First-principles data

crystal & space group & theory & remark & formation energy [eV/atom] \\
\hline
Hg4CdSe2Te3 & R3m & GAM & - & -0.13 \\
Na2InAlTe4 & I-4 & r²SCAN & - & -0.80 \\
CoCuSn6 & R-3 & LDA & - & 0.12 \\
MgCdRh8Zn4Si2 & I4/mmm & r²SCAN+D3(BJ)-ATM+SOC & - & -0.60 \\
Mg3SSe2 & Immm & GGA-PBEsol & - & -1.33 \\
Ce2YMn4Sn4 & Immm & PET-OMat-S (machine-learned potential) & - & -0.31 \\
Ca2ScNbO6 & P4/mmm & r²SCAN & - & -3.29 \\
Ti2CrMo & P4/mmm & r²SCAN+rVV10 & doubtful: it includes the strain energy of another functional's geometry & 0.01 \\
RuAu2O2F4 & C2/m & SevenNet-0 (machine-learned potential) & - & -0.90 \\
WS3 & P-421m & GGA-PBEsol & - & -0.03 \\
MnIrZn4 & C2/m & GGA-PBEsol & - & -0.11 \\
W2MnPtNi2 & P4mm & LAK & not the ground state; doubtful: it includes the strain energy of another functional's geometry & 0.02 \\
TlNbF8 & Amm2 & GGA-PBEsol & - & -2.54 \\
Mn3AsCl2Br & Pm & MACE-MPA-0 (machine-learned potential) & - & -0.62 \\
HfMo2Se8 & P-3m1 & HSE06+D3(BJ) & doubtful: it includes the strain energy of another functional's geometry & -0.21 \\
MnRhNiAl & Pmmm & GGA-PBEsol & - & -0.47 \\